Simulation summary

| crystal | space group | case | method | remark | result | measured |
|---|---|---|---|---|---|---|
| monoclinic Al2 O7 Si2 | C2/m, #12 | - | rev-vdW-DF2 | - | ΔEf -3.0 eV/atom | Al2 O7 Si2 (metakaolinite): formation enthalpy = -792.7 kcal/mol (298 K) |
| rhombohedral Al1 B4 N4 P1 | R3m, #160 | applied [11-20]–[1-100] shear of +2.4% | HSE06 hybrid DFT | doubtful | calculated lowest direct bandgap 2.123 eV | - |